First-principles data

Formula & Space group & Case & lab value & Theory & Remark & Result \\
\hline
HfO2 & - & recoiling O atom, monoclinic baddeleyite structure, axes a < b < c, β = 99°, bonded to 4 Hf, 192-atom cell at 0 K, kicked along [1 0.07 0.37], 61° from pointing at a bonded neighbour, on a line that passes 0.9 Å from the O atom 2.8 Å ahead, one trajectory after a recoil of 27.1 eV & - & r2SCAN molecular dynamics & - & potential energy relative to the perfect crystal at 28.56 fs 15.39 eV; potential energy relative to the perfect crystal at 42.1 fs 14.30 eV; potential energy relative to the perfect crystal at 62.23 fs 18.91 eV; potential energy relative to the perfect crystal at 95.34 fs 19.37 eV; potential energy relative to the perfect crystal at 138.47 fs 16.30 eV; potential energy relative to the perfect crystal at 210.56 fs 14.30 eV \\
amorphous Si3N4 with 4.3 NH2 and 4.3 NH per nm² & - & reaction N-H* + Hf(NMe2)4 → N-Hf(NMe2)3* + HNMe2 (Hf(NMe2)4 = tetrakis(dimethylamido)hafnium) at a full inhibitor layer of HCOOH (bound by HCOOH + NH2* → CHO2* + NH3; 4.3 per nm²), 1.16 nm² cell & - & optB88-vdW//r2SCAN+rVV10 & not checked against measurements; its edge-sharing tetrahedra may be unusually reactive; one patch of a glass that a learned potential made; the slab has a lower form & reaction energy from the separated reactants to the adsorbed products -1.46 eV \\
sinoite (disilicon dinitride oxide) & - & H–H complex ($\mathrm{H_{i}}$–$\mathrm{H_{i}}$), charge +1, spin 1/2, about C1 symmetry, nucleus: N with 3 Si at 1.72 to 1.73 Å, 2.46 Å from the atom with the most spin & - & DD-PBE0 on HSE06 geometries & this charge is never the stable one & isotropic part of the nitrogen-14 hyperfine tensor 8.05 MHz; dipolar hyperfine coupling T of ¹⁴N (A∥ = A$_{iso}$ + 2T) 2.79 MHz; ¹⁴N quadrupole coupling constant e²qQ/h -2.05 MHz; site spin magnetisation (Voronoi-cell integration) 0.046 electrons \\
ordered Hf$_{0.5}$Zr$_{0.5}$O$_2$ & #65 & Au substituting for Hf (AuHf) & - & DD-RSH-CAM & - & d$_{min}$(Au–O), q = +1 1.99 Å; Au dopant offset from the lattice site at q = +1 0.01 Å; d$_{min}$(Au–O), q = -1 2.01 Å; Au dopant offset from the lattice site at q = -1 0.00 Å; d$_{min}$(Au–O), q = -2 2.17 Å; Au dopant offset from the lattice site at q = -2 0.00 Å \\
monoclinic (P21/c) ZrO2 with Ti on 6.25% of the cation sites & - & clamped to the polar phase's (001) plane at -1% biaxial strain, in its own lowest orientation, one quasi-random Zr30Ti2O64 cell & - & DFT (LDA) & not checked against measurements & ΔE vs. polar Pca21 film -35.5 meV per formula unit \\
gas-phase reaction MoO2I2 + SiH4 → MoO2HI + SiH3I & - & - & - & r2SCAN-D4//PBE0-D3(BJ) & not checked against measurements & reaction enthalpy change, ΔH$_{rxn}$ (298 K) 73.2 kJ/mol \\
aqueous Si-N bond scission in Si(NHSiH$_3$)$_2$(NH$_2$)-NHSiH$_3$ (a cluster representing silicon nitride) by HF in the presence of H$_3$O⁺ & - & associative route in 1 M pre-associated etchant with 3 extra explicit solvent waters & - & B3LYP-D4/C-PCM & this method missed its lab check; probably overstates the barrier, as another protonated group would leave first; ωB97M-V's Si-N barriers are far below those from measured etch rates & Gibbs free energy at 25 °C of the upper point relative to the lower point (points taken from the ωB97M-V barrier) 32.2 kJ/mol \\
W_S–V_S complex with the vacancy across the layer in free-standing monolayer 2H-WS$_2$ & - & - & - & dielectric-dependent range-separated hybrid r2SCAN & such values missed their lab check & (0/-) level relative to the valence band maximum 2.29 eV; (0/-) level's depth below the conduction band minimum 0.64 eV; CTL (0/-1) w.r.t. vacuum -4.14 eV \\
one Re atom on free-standing graphene with a Stone-Wales defect & - & where it lands & - & r2SCAN+rVV10 & - & q$_{Bader}$(Re) 1.10 e; local magnetic moment on the Re atom from Hirshfeld partitioning 0.74 μB; net spin moment 1 μB; minimum Re–C distance 1.92 Å \\
NiZr$_5$Sb$_3$ & #193 & cell and coordinates from the r²SCAN meta-GGA & - & LAK & - & ballistic conductance per unit area across the (0001) plane 0.585 ×10¹⁵ S/m²; ballistic conductance per unit area across the (10$\bar{1}$0) plane 0.272 ×10¹⁵ S/m²; ballistic conductance per unit area across the (11$\bar{2}$0) plane 0.273 ×10¹⁵ S/m²; ballistic conductance per unit area across the (10$\bar{1}$1) plane 0.501 ×10¹⁵ S/m² \\
amorphous In-Ga-Zn oxide (In:Ga:Zn = 1:3:6) & - & O atom (bonded to 1 In and 3 Zn at 1.99 to 2.22 Å), defect-free, quenched sample 2 & - & HSE06 on r2SCAN geometries & such values missed their lab check; a learned potential made the glass & nuclear quadrupole coupling constant C_Q of ¹⁷O 3.47 MHz \\
bare NiAl(110) surface & - & F atom (in F5W; bonded to W, and to Al of the surface; F-W 2.12 Å, F-surface Al 1.83 Å) of reacted WF6 (split into F5W (on Al and Ni) and F (on Al)), coverage 1.08 × 10¹⁴ cm⁻² & - & PBEsol ΔSCF on r2SCAN+rVV10 geometries & not checked against measurements; other products may be lower & F 1s XPS chemical shift referenced to F bonded to W in the free WF$_6$ molecule after addition of the adsorbate-free surface's work function -3.45 eV \\
aqueous oxidation of the Ge-Ge bond of Ge(GeH3)(SiH3)(OH)-GeH3 (a cluster model of SiGe) by peracetic acid & - & one-step oxidation pathway at c$_{etchant}$ = 1 M, model with 3 additional explicit H₂O & - & ωB97M-V/C-PCM//B3LYP-D4 & this method missed its lab check; probably too high, as this functional overestimates saddles with a long O-O bond & Gibbs energy of the transition state relative to the separated reactants (3 Ge-O bonds form, Ge-Ge breaks and O-O breaks, 25 °C) 134.4 kJ/mol \\
InP (indium phosphide) & - & Cd substituting for In (CdIn) & InP (F-43m): defect level above the valence band = 0.057 eV (for Cd, acceptor), defect level above the valence band = 56.3 meV (for Cd, acceptor, In site, free-to-bound luminescence) & HSE06 + a hydrogenic model with r2SCAN's band mass & not checked against measurements & (0/-) level relative to the valence band maximum 0.04 eV; (0/-) level's depth below the conduction band minimum 1.37 eV \\
indium zinc oxide (amorphous, 1 In per 5 Zn) & - & Zn atom (bonded to 4 O; 3.84 Å from the defect) at interstitial H (charge +1; as a hydroxyl; nearest metals Zn at 2.4 Å, Zn at 2.5 Å, Zn at 2.5 Å, Zn at 2.6 Å and Zn at 2.7 Å) & - & DFT (r2SCAN) & such values missed their lab check; a learned potential made the glass; includes a lasting rearrangement of the glass & QCC C_Q for Zn-67 -15.7 MHz; quadrupolar asymmetry parameter η$_Q$ 0.73 \\
gaseous As(NH2)2 & - & name: diamidoarsenic & - & CCSD(T)//ωB97X-D3(BJ) & not checked against measurements & IP_vert 6.97 eV; AIE 6.35 eV; adiabatic EA 0.66 eV; anion VDE 0.98 eV \\